DFT results

compound	symmetry	case	theory	remark	result
CsCl-type LuPd	Pm-3m	r2SCAN structure	PBEsol + Boltzmann transport with a constant mean free path	the same calculation in r2SCAN missed its lab check	apparent charge-carrier density from the modulus of the mean Hall constant at 295 K 7.89 ×10²² cm⁻³; μ_Hall/ℓ (T = 295 K, MFP ℓ in nm) 0.939 cm²/(V s)
gaseous Mo(SiMe3)F5	-	name: pentafluoro(trimethylsilyl)molybdenum	ωB97X-D3(BJ)	the neutral has a lower form	Mo–Si distance 2.575 Å; center-to-ligand d_min(Mo–F) 1.845 Å; longest Mo–F distance from the central atom to a ligand 1.866 Å; minimum bond angle θ(F–Mo–F) 80 deg; maximum F-Mo-F angle 147 deg; minimum bond angle θ(F–Mo–Si) 73 deg
PtSi	Pnma	free-standing 0.84 nm thick (100) film, 12 atomic layers, both faces Si-terminated and cut 0.96 Å above the next Pt layer, 300 K, current along [010], by projection on atomic spheres	r2SCAN	-	fraction of the ballistic conductance carried by layer 1 from the top (Si) 5.1 %; fraction of the ballistic conductance carried by layer 2 from the top (Pt) 13.4 %; fraction of the ballistic conductance carried by layer 3 from the top (Pt) 14.1 %; fraction of the ballistic conductance carried by layer 4 from the top (Si) 4.0 %; fraction of the ballistic conductance carried by layer 5 from the top (Si) 3.4 %; fraction of the ballistic conductance carried by layer 6 from the top (Pt) 10.1 %
CaSi	Cmcm	jump of one host Si atom into a neighboring Si vacancy, 2.44 Å jump with fractional vector 0, -0.14, -0.5	r2SCAN	not checked against measurements	saddle-point energy relative to the initial state 0.67 eV